With CHGNet 0.3.0 (machine-learned potential), we obtain for Ba2IrPdO6 [Fm-3m] (remark: without LO-TO splitting) a highest-frequency Γ mode without LO–TO splitting of 506 cm⁻¹.
Calculations on tetragonal Ga2NiRh2MnTi2 [P-4m2] with PBEsol (remark: without LO-TO splitting) yield a highest-frequency Γ mode without LO–TO splitting of 305 cm⁻¹.
Calculations on H-type lanthanum disilicate (-0.8% axial strain in the [010] direction) with PBEsol (remark: without LO-TO splitting) yield a highest-frequency Γ mode without LO–TO splitting of 1008 cm⁻¹.
With PET-OMat-S (machine-learned potential), we obtain for monoclinic MoHfTi2C4 [C2/m] (remark: without LO-TO splitting) a highest-frequency Γ mode without LO–TO splitting of 709 cm⁻¹.